Simulation summary

Ge–Se bond oxidation in GeH2(OH)-SeGeH3 (GeSe cluster model) by aqueous Br2, with 3 extra water molecules treated explicitly, 1 mol L⁻¹ etchant, oxidation via a multistep mechanism by ωB97M-V/SMD//B3LYP-D4 (remark: this method missed its lab check) -> free energy ΔG_int at 25 °C of the reaction intermediate prior to bond scission relative to the free reactants 2.3 kJ mol⁻¹, relative Gibbs energy of the post-reaction complex (25 °C, separated reactants as zero) -76.8 kJ mol⁻¹
HF-induced splitting of VO(OH)2-OVO(OH)2 (V2O5 model cluster) at its V–O bond with H3O⁺ as co-reactant under aqueous conditions, explicit solvation by 3 extra waters, 1 molar etchant in preassociated form, bond from metal to entering group formed first by PBE0-D3(BJ)/SMD//B3LYP-D4 (remark: this method missed its lab check; includes the metal's uptake of water; the metal may hold too few waters; forms with a further bridge, which can be much lower, were left out) -> relative free energy of the pre-cleavage intermediate carrying a new non-aqua ligand on the metal (25 °C, sum of isolated reactants set to zero) -0.4 kJ mol⁻¹
cleavage by F⁻ in water of the Si–N bond of a corner Si(OH)-NH unit in the silicon nitride cage cluster Si4(NH)6 with its remaining corners capped by H, microsolvated by 3 extra waters, 1 mol/L etchant, associative route by LC-ωPBE-D3(BJ)/SMD//B3LYP-D4 (remark: this method missed its lab check) -> ΔG(separated reactants → intermediate adduct) at 25 °C 36.5 kJ mol⁻¹, free energy at 25 °C of the transition state TS2 for Si–N cleavage with 2-fold H transfer relative to the reactants at infinite separation 53.7 kJ mol⁻¹
Ga–N bond cleavage in GaCl2(H2O)-NH2 (a cluster model of GaN) by HF in aqueous solution, 3 additional explicit water molecules, 1 M etchant, pathway in which the metal first binds the incoming group by r2SCAN-D4/SMD//B3LYP-D4 (remark: this method missed its lab check; includes the metal's uptake of water; the metal may hold too few waters) -> relative free energy of the pre-cleavage intermediate carrying a new non-aqua ligand on the metal (25 °C, sum of isolated reactants set to zero) -1.1 kJ mol⁻¹, relative Gibbs energy of TS2 (Ga-N cleavage and H transfer, 25 °C, separated reactants = 0) 37.4 kJ mol⁻¹